Simulation summary

With DFT (PBEsol), we obtain for Zr3Sn3N8 [R-3m] a density of 6.574 g/cm³, a mean distance to the nearest neighbour of 2.111 Å, a lattice constant a of 6.405 Å, a lattice constant c of 15.82 Å and a mean distance from the Sn site to its 6 nearest neighbours of 2.203 Å.
With r2SCAN meta-GGA, we obtain for ZrMoCN [R3m] a density of 7.806 g/cm³, a mean distance to the nearest neighbour of 2.213 Å, a lattice constant a of 3.183 Å, a lattice constant c of 15.51 Å and a mean distance from the Zr site to its 6 nearest neighbours of 2.272 Å.
Calculations on HfZrS4 [P2_1/m] with DFT (PBEsol) yield a density of 5.654 g/cm³, a mean distance to the nearest neighbour of 2.545 Å, a lattice constant a of 6.885 Å, a lattice constant b of 3.757 Å, a lattice constant c of 9.368 Å and a β of the conventional cell of 105.3 °.
With DFT (PBE), we obtain for RuPtPd2Si4 [Pm] a density of 8.754 g/cm³, a mean distance to the nearest neighbour of 2.441 Å, a lattice constant a of 5.651 Å, a lattice constant b of 3.317 Å, a lattice constant c of 6.287 Å and a β of the conventional cell of 90.31 °.